{"formula": "Ti4Rh8Ni3Pd", "sg": "I4/mmm", "xc": "DFT-r2SCAN", "volume [A^3/atom]": 13.5}
{"formula": "InAlS2", "sg": "I4/mcm", "xc": "DFT-HSE06", "remark": "doubtful: it includes the strain energy of another functional's geometry", "formation energy from the elements [eV atom⁻¹]": -0.93}
{"formula": "Ag2Ga2STe3", "sg": "C2", "case": "P substituting for Te (site 1 of 2), 1 in 12", "xc": "DFT-r2SCAN", "total spin magnetic moment of the cell [μB]": 1, "largest local magnetic moment (spin contribution) [μB]": 0.275}
{"formula": "MgPbSe2 (100)", "sg": "C2/m", "case": "4.0 Å slab", "xc": "rVV10", "VBM depth below vacuum [eV]": 4.90}
{"formula": "Ti3MoC3 (001)", "sg": "Cmcm", "case": "10.7 Å slab", "xc": "r²SCAN+SOC", "density of states N(E) averaged over approximately E_F ± 0.2 eV [states/eV per atom]": 0.303}
{"formula": "Sc2Ni6B", "sg": "Fm-3m", "case": "(111) surface, 13.0 Å film", "xc": "PET-OMat-S (machine-learned potential)", "γ_surf [J m-2]": 1.66}
{"formula": "PtCu3Al", "sg": "R3m", "case": "neutral Pt vacancy, 35-atom supercell", "xc": "DFT-HSE06", "density of states N(E) averaged over approximately E_F ± 0.4 eV [states/eV per atom]": 0.313}
{"formula": "Ba8Bi5Se", "sg": "I-4", "case": "neutral Bi vacancy (site 2 of 2), 28-atom supercell", "xc": "optB88-vdW", "density of states N(E) averaged over approximately E_F ± 0.4 eV [states/eV per atom]": 0.131}
{"formula": "Al2Te5", "sg": "C2/m", "case": "2D sheet, layer count 2", "xc": "DFT (LDA)", "VBM depth below vacuum [eV]": 5.02}
{"formula": "YScRhPt", "sg": "P4mm", "case": "neutral Pt vacancy, 32-atom cell", "xc": "DFT-PBEsol", "density of states N(E) averaged over approximately E_F ± 0.4 eV [states/eV per atom]": 0.553}
{"formula": "KCrC4H4O10", "sg": "C2/m", "case": "neutral O vacancy (site 3 of 3), 40-atom supercell", "xc": "DFT-r2SCAN", "total spin magnetic moment of the cell [μB]": 6, "largest local magnetic moment (spin contribution) [μB]": 2.890}
{"formula": "CeIrAlH2", "sg": "P63/mmc", "xc": "DFT-HSE06", "remark": "doubtful: the run may have ended in a false, metastable or unconverged electronic or spin state", "density of states N(E) averaged over approximately E_F ± 0.4 eV [states/eV per atom]": 0.520, "spin polarization near E_F [%]": 47.68, "largest local magnetic moment (spin contribution) [μB]": 0.682}
{"formula": "A15 V3Au", "sg": "Pm-3n", "case": "Bi dopant on a vanadium site, site fraction 1/24", "xc": "DFT-r2SCAN", "density of states N(E) averaged over approximately E_F ± 0.4 eV [states/eV per atom]": 1.230}
{"formula": "antifluorite Mg2C", "case": "Pd dopant on a Mg site, site fraction 1/32", "xc": "r²SCAN+D3(BJ)", "total spin magnetic moment of the cell [μB]": 2, "largest local magnetic moment (spin contribution) [μB]": 0.411}
{"formula": "ScAgTe2", "sg": "R3m", "xc": "HISS+SOC", "calculated band gap E_g [eV]": 1.01}
{"formula": "K3Au3As2", "sg": "R-3m", "xc": "DFT-HSE06", "a [Å]": 6.224, "c-axis lattice parameter [Å]": 20.37, "calculated density [g cm⁻³]": 6.254, "mean nearest-neighbour (NN) spacing [Å]": 2.866, "average distance d_avg from Au to the 2 nearest atoms [Å]": 2.504}